Computed values

formula & method & remark & result \\
\hline
bcc W (110) on Bi$_{2}$MoO$_{6}$ (100) & r²SCAN+rVV10 & - & shortest distance across the interface 2.02 Å; interfacial dipole shift 0.0996 eV \\
film of Al$_{5}$C$_{3}$N (0001) on BaAl$_{2}$O$_{4}$ (0001) & r²SCAN+rVV10 with HSE06 band edges & - & VBO (Al$_{5}$C$_{3}$N relative to BaAl$_{2}$O$_{4}$) 3.06 eV; CBO (Al$_{5}$C$_{3}$N relative to BaAl$_{2}$O$_{4}$) -0.269 eV \\
NiSb$_{2}$ (010) on BaCu$_{2}$Se$_{2}$ (001) & r²SCAN+rVV10 & this method failed a lab check: work of separation & work per unit area to separate the interface into two free surfaces 1.17 J/m² \\
film of Tl$_{2}$O (0001) on SrO (100) & r²SCAN+rVV10 with HSE06 band edges & - & VBO (Tl$_{2}$O relative to SrO) 0.186 eV; CBO (Tl$_{2}$O relative to SrO) -3.63 eV \\
Fm-3m RbH(100) on F-43m InSb(100) & r²SCAN+rVV10 with HSE06 band edges & - & VBO (RbH relative to InSb) -1.99 eV; CBO (RbH relative to InSb) 1.82 eV \\
film of BaSrTi$_{2}$O$_{6}$ (110) [perovskite (100)] on Bi$_{2}$Al$_{4}$O$_{9}$ (001), lattice match 2 & r²SCAN+rVV10 with HSE06 band edges & - & VBO (BaSrTi$_{2}$O$_{6}$ relative to Bi$_{2}$Al$_{4}$O$_{9}$) -0.142 eV; CBO (BaSrTi$_{2}$O$_{6}$ relative to Bi$_{2}$Al$_{4}$O$_{9}$) -0.697 eV \\
NaInS$_{2}$ (10-11) on SrSiO$_{3}$ (11-1) & r²SCAN+rVV10 & - & work per unit area to separate the interface into two free surfaces 0.575 J/m²; shortest distance across the interface 2.16 Å; interfacial dipole shift 0.280 eV \\
Na (110) on LuRh$_{2}$ (110) & r²SCAN+rVV10 & - & work per unit area to separate the interface into two free surfaces 1.59 J/m²; shortest distance across the interface 2.85 Å; contact potential -1.46 eV \\